According to HSE06, CaHgO₂ [R3̄m] (temperature: 300) has a lattice thermal conductivity along the c axis at 300 K (BTE, HSE06) of 18.42 W/(m·K).

At the HSE06 level, zircon-type YVO₄ (temperature: 300) shows a lattice thermal conductivity along the c axis at 300 K (BTE, HSE06) of 11.41 W/(m·K). In the lab, it shows a thermal conductivity of 9.5 W/(m K) (single crystal, along c, undoped, approximate literature average).

At the HSE06+D3 level, AlSiTe₃ [P3̄1m] (temperature: 300) shows a lattice thermal conductivity along the c axis at 300 K (BTE, HSE06) of 1.72 W/(m·K).

According to HSE06, Cu2BeGeTe4 [I-4] (temperature: 300) has a lattice thermal conductivity along the c axis at 300 K (BTE, HSE06) of 9.90 W/(m·K).

At the HSE06 level, AgIn5Se8 [P-42m] (temperature: 300) shows a lattice thermal conductivity along the c axis at 300 K (BTE, HSE06) of 1.42 W/(m·K).

According to HSE06, SrTeO4 [Pbcn] (temperature: 300) has a lattice thermal conductivity along the c axis at 300 K (BTE, HSE06) of 4.61 W/(m·K).

At the HSE06 level, Lu₂WO₆ [P2₁2₁2₁] (temperature: 300) shows a lattice thermal conductivity along the c axis at 300 K (BTE, HSE06) of 2.86 W/(m·K).

At the HSE06 level, monoclinic Sr₂CaWO₆ (temperature: 300) shows a lattice thermal conductivity along the c axis at 300 K (BTE, HSE06) of 2.64 W/(m·K).